GaF3(01-12) surface with one added formula unit of GaF3, reaction Ga(acac)2* + F* + Hacac(g) → Ga(acac)3* + HF(g) at the added Ga atom (originally bonded to 6 F), A = 2.01 nm² per surface cell by rev-vdW-DF2//r²SCAN+rVV10 (remark: not checked against measurements; a state may be metastable; crowded by its periodic images) -> ΔE_uptake of the ligand 0.65 eV
the gas-phase protolysis Ru(C2H5)Cp(CO)2 + CH3OH → Ru(C2H5)(CH3O)(CO)2 + CpH by PW6B95-D3(BJ)//ωB97X-D3(BJ) (remark: the same calculation in ωB97M-V missed its lab check on transition metals' reaction enthalpies) -> ΔHr(T = 298 K) 166.9 kJ mol⁻¹
amorphous Al2O3 surface bearing 7.2 OH groups per nm², reaction [C6H5N]H* + Hf(NMe2)4 → [C6H5N]Hf(NMe2)3* + HNMe2 (Hf(NMe2)4 = tetrakis(dimethylamido)hafnium) at a full inhibitor layer of aniline (bound by aniline + OH* → C6H6N* + H2O; 4.5 per nm²), slab cell with a surface area of 1.11 nm² by ωB97M-V//r²SCAN+rVV10 (remark: not checked against measurements; from a constrained structure, not a true saddle; one patch of a glass that a learned potential made; the slab has a lower form) -> energy of the transition state with respect to the separated reactants 4.09 eV, Ea from the adsorbed state 4.92 eV
CH2CHCH2(ads) → CH2CHCH(ads) + H(ads) on the Ni(111) surface by harmonic transition-state theory on r²SCAN+rVV10//rev-vdW-DF2 (remark: the same calculation in rev-vdW-DF2 missed its lab check on barriers) -> log10 of the forward rate coefficient in s⁻¹ at 200 °C 7.9, log10 of the forward rate coefficient in s⁻¹ at 300 °C 8.8, log10 of the forward rate coefficient in s⁻¹ at 400 °C 9.4, log10 of the reverse rate coefficient in s⁻¹ per surface site at 300 °C, for unit coverages of the reacting species 8.3
GeCl2I + Cl⁺ + 2e⁻ channel in the electron ionization of gas-phase GeCl3I by CCSD(T)//ωB97X-D3(BJ) (remark: not checked against measurements) -> 0 K thermochemical limit for the reaction 16.61 eV
gas-phase dissociative electron attachment e⁻ + SiCl(NMe2) → SiCl⁻ + NMe2 by PBE0-D3(BJ)//ωB97X-D3(BJ) (remark: not checked against measurements) -> 0 K thermochemical limit for the reaction 2.60 eV
the gas-phase reaction SiH3CH2CHCH2 → CH3CHCH2 + SiH2 by optB88-vdW//PBE0-D3(BJ) (remark: not checked against measurements) -> ΔHr(T = 298 K) 220.7 kJ mol⁻¹
H-covered Si(001)-2×1, band of the scissor of GeH2 bonded to two Si (one mode per cell) at the reacting site before the step H* + H* → H2(g) (with both atoms from the first of two neighbouring top atoms that aren't dimerised (SiH-H and GeH-H); each site atom also has an outer H), 2.4 nm² cell by GGA-PBEsol -> ν̃_harm 796 cm-1
CH3N adsorbed on the Si-terminated TaSi2(10-12) surface by r²SCAN+rVV10//rev-vdW-DF2 (remark: the same calculation in rev-vdW-DF2 missed its lab check) -> energy of formation from CH4(g), NH3(g) and H2(g) -0.11 eV
an isolated pair of neutral Rb and Cs atoms, lowest electronic state found, relative to the separate atoms by scalar-relativistic Hartree-Fock (remark: not checked against measurements) -> pair potential V(r) at r = 3.75 Å 0.384 eV
Al 6-atom cluster on the bare (001) face of tetragonal W2N (β-Mo2N-type), putative global minimum, unreacted with the surface by r²SCAN+rVV10 (remark: this method missed its lab check; the program warned about an electronic state; the slab's magnetism may be an artefact; the surface is metastable, as it has a lower form) -> average adatom–adatom binding energy per atom of the cluster, isolated-adatom reference (positive = attractive) 0.02 eV, dissociation energy for loss of one atom as an isolated adatom -0.28 eV, excess energy per atom relative to the bulk metal -0.79 eV, per-atom atomisation energy of the adsorbed cluster into gas-phase atoms, leaving the clean slab 4.53 eV, energy cost of dividing into two surface-bound clusters with 4 and 2 atoms -0.04 eV, energy cost of dividing into two surface-bound clusters with 3 and 3 atoms -0.31 eV
the reaction Ru(EtCp)(dmpd)* → Ru(EtCp)* + dmpd* on Ru(10-15), dmpd: 2,4-dimethylpentadienyl by harmonic transition-state theory on rev-vdW-DF2 (remark: this method missed its lab check on barriers; the barrier may be far too high, as the path may not begin at the reactant's lowest pose) -> log10 of the forward rate coefficient in s⁻¹ at 200 °C 6.7, log10 of the forward rate coefficient in s⁻¹ at 300 °C 7.7, log10 of the forward rate coefficient in s⁻¹ at 400 °C 8.5, log10 of the reverse rate coefficient in s⁻¹ per surface site at 300 °C, for unit coverages of the reacting species -13.6, log10 of the reactive sticking coefficient at 300 °C 0.0
gaseous SiHFCl2, name: dichlorofluorosilane by B2GP-PLYP-D3(BJ)//ωB97X-D3(BJ) (remark: not checked against measurements) -> vertical detachment energy (VDE) of the anion 2.59 eV
R3m InGaZnO4 with 25% of the Zn atoms replaced by Mg (3.1×10²¹ cm⁻³), ordered uncharged dopants in a crystal with separate gallium and zinc layers, r2SCAN-optimized lattice of the undoped material, spin-orbit effects ignored by LAK on r²SCAN geometries (remark: the same calculation in HSE06 missed its lab check) -> calculated dopant-induced band-gap change ΔEg between host-derived band edges 0.257 eV
otherwise H-covered Si(001)-2×1, with its top two layers of Ge, reaction Cl* + H* → HCl(g) (recombinative desorption) at the two atoms of one dimer (Ge-Cl and Ge-H), 2.36 nm² cell by HSE06-D3(BJ)//r²SCAN+rVV10 with a ωB97M-V cluster correction (remark: not checked against measurements) -> net reaction energy to the desorbed, separated products 2.16 eV, pre-desorption reaction energy (to adsorbed products) 1.84 eV, energy cost of desorbing the gaseous product from the surface 0.32 eV
the aqueous cleavage of the Si-O bond of SiF3-OGe(OH)3 (a cluster model of SiGe's oxide) by water, 3 further explicit waters, in pure water, associative path by LC-ωPBE-D3(BJ)/SMD//B3LYP-D4 (remark: this method missed its lab check) -> G_rel of the 3rd intermediate (adduct, T = 25 °C, zero at isolated reactants) 17.3 kJ mol⁻¹, free energy of the Si–O bond-breaking transition state TS4 relative to the isolated reactants at 25 °C 31.1 kJ mol⁻¹, product-complex free energy at 25 °C, referenced to the free reactants 11.7 kJ mol⁻¹
Hf0.5Zr0.5O2:Ti (Pca2₁, Ti on 6.25% of cation sites), Hf15Zr15Ti2O64 SQS (one configuration), (001) film strained biaxially by -3%, collective polarization reversal, o-t-o path by r²SCAN+rVV10 (remark: not checked against measurements) -> polarization switching barrier 75.7 meV per formula unit, ΔE between final and initial polarization states, E_final − E_initial, with dopants kept on their original sites 2.9 meV per formula unit, c-axis spontaneous polarization, half the polarization change on switching 65.3 μC/cm2
cation-deficient wurtzite Al0.67Sc0.33N with 2.08% of cation sites vacant to compensate Ti on 6.25% of cation sites, fully relaxed, one Al28Sc16Ti3N48 SQS, lowest unconstrained polarization switching pathway found for 48 f.u. by r²SCAN+rVV10 (remark: not checked against measurements) -> polarization switching barrier 33.9 meV per formula unit
O_i in amorphous InGaZnO4 with a low mass density of 5.53 g/cm³, at a site where it rests at charge 0 as a peroxide ion, with O bonded to Ga at 1.86 Å, and O bonded to Zn at 2.12 Å, Zn at 2.14 Å, In at 2.22 Å, Fermi level at the conduction band minimum, against ½O2 by DD-PBE0 (remark: a learned potential made the glass; not checked against measurements, and a related check on crystals missed; one site in one model) -> formation energy in charge state 0 0.70 eV, formation energy in charge state -2 -1.55 eV
α-cristobalite SiO2(101) with a surface Si–CH3 density of 4.9 nm⁻², F atom (bonded to Si of the surface) of reacted ClF3 (split into ClF (with no bond to the surface), CH3F (with CH3 from the slab, with no bond to the surface) and F (on Si)), θ = 0.61 nm⁻² by PBEsol ΔSCF on r²SCAN+rVV10 geometries (remark: not checked against measurements; other products may be lower) -> F 1s XPS chemical shift from gas-phase ClF3 (reference averaged over its chemically distinct F atoms bonded to Cl) -1.43 eV
Al2O3/Al0.25Ga0.75N(0001) interface, N atom (bonded to 3 Ga at 1.97 to 2.02 Å and 1 Al at 2.04 Å; 2.6 Å from the defect's centre; 0.7 Å into the Al0.25Ga0.75N from the interface at the N face (000-1) of Al0.25Ga0.75N) at an O vacancy (charge +2; 1.1 Å into the amorphous Al2O3 from the interface at the N face (000-1) of Al0.25Ga0.75N) in a stack by PBEsol ΔSCF on HSE06 geometries (remark: atoms' shifts narrowly missed their lab check; one small model of the interface; the glass has partly ordered; includes a wider rearrangement of the stack; not converged with the cell's size) -> N 1s CLS vs. the same atom with the defect absent 0.76 eV, contribution of initial-state effects to the nitrogen 1s XPS shift compared with the same atom without the defect 0.89 eV
cubic Rh(401) slab (Fm-3m), non-reconstructed, misoriented from the (100) plane by GGA-PBEsol (remark: not checked against measurements) -> workfunction 4.92 eV; vs observed: Rh (fcc, Fm-3m): work function 4.8 eV (photoelectric)
RuCl(CO)2* → Ru(CO)2* + Cl* on the Al-terminated RuAl(100) surface by optB88-vdW//rev-vdW-DF2 (remark: the same calculation in rev-vdW-DF2 missed its lab check) -> ETS − EIS, with the adsorbed reactant as initial state 0.19 eV
Si_Se defect in a free-standing 1T-PtSe2 monolayer by r²SCAN+rVV10 (remark: a lower bound, as the guest's own compounds aren't counted; not checked against measurements) -> formation energy of the neutral defect under Pt-rich conditions, with μ_Si referenced to diamond-structure Si 0.49 eV, formation energy of the neutral defect under Se-rich conditions, with μ_Si referenced to diamond-structure Si 1.02 eV
the reaction SiI3OH* → SiI2OH* + I* on Si-terminated Mo3Si(110) by r²SCAN+rVV10//rev-vdW-DF2 (remark: not checked against measurements) -> reaction energy for separately adsorbed reactants and products -0.49 eV
a Ge dangling bond (backed by two Ge and one O) near the interface of Al2O3 on Ge(001), 0.2 Å into the Ge from interface 2, the lower (001) face of Ge against Al2O3 by r²SCAN (remark: one site in one model; the same calculation in HSE06 failed its lab check on Si and SiC) -> spacing of the (q/q−1) and (q+1/q) charge transition levels, U_eff = ε(q/q−1) − ε(q+1/q), at q = 0 -0.12 eV
gas-phase reaction MnCp(CO)2(NH3) → MnCp(CO)(NH3) + CO by ωB97M(2)//PBE0-D3(BJ) (remark: this method missed its lab check; far from the other functionals; a ground state's spin is unsure) -> reaction enthalpy for bond cleavage at 298 K 262.1 kJ mol⁻¹
TS1 for Si–O cleavage by H3PO4 in the SiO2 cluster model Si(OH)F2-OSiH3 in aqueous solution, 3 further explicit waters, etchant at 1 mol/L, associative path; at this point: Si-O forms by B3LYP-D4/C-PCM -> Si(central)–O(leaving) bond length 1.617 Å, imaginary-mode frequency νi (magnitude) 146 cm-1, length of the forming Si–O bond 2.228 Å, entering group–reaction centre–leaving group angle 85 °
pristine W(110), reaction [C7H5O]* + Hf(NMe2)4 → NMe2* + [C7H5O]Hf(NMe2)3* (Hf(NMe2)4 = tetrakis(dimethylamido)hafnium) at a full inhibitor layer of benzaldehyde (bound by benzaldehyde → C7H5O* + ½ H2; 2.0 per nm²), 1.48 nm² surface unit cell, gas-phase pressure of 10 Pa by transition-state theory on optB88-vdW//r²SCAN+rVV10 (remark: not checked against measurements; an unconfirmed saddle; with estimated vibrations) -> log10 of the forward rate constant from the adsorbed state (s⁻¹) at 250 °C 3.9
(111)-oriented Ge slab with each top Ge atom singly terminated by H, recoil ejection of GeH from the surface, one run with GeH recoiling as a unit at an initial 7.214 eV along the outward normal, bound to the surface by 3 Ge–Ge bonds, its Ge starting 1.55 Å below the uppermost atom, 1.25 nm² supercell at 0 K by r²SCAN molecular dynamics -> kinetic energy of GeH along the surface normal at t = 167.96 fs 0.57 eV
ferroelectric LiNbO3 (R3c), N on O's site, with the pure elements as reservoirs by HSE (remark: an unsure finite-size correction; not checked against measurements) -> energy of formation for net charge +5 with the electron chemical potential at the VBM -6.45 eV
amorphous In-Ga-Zn-O (In:Ga:Zn = 2:1:2), H atom (neighbours Ga at 1.57 Å (which has 3 O); nearest O at 2.52 and 2.76 Å) at an O vacancy holding one H (charge +1; as H on metal; the missing O was bonded to 3 In and 1 Ga; nearest metals Ga at 1.8 Å, In at 2.4 Å, In at 2.5 Å, In at 2.5 Å and Ga at 3.6 Å) by LAK on r²SCAN geometries (remark: such values missed their lab check, which had only other elements; a learned potential made the glass) -> C_Q (e²qQ/h) of ²H 0.076 MHz, electric-field-gradient (EFG) asymmetry η 0.00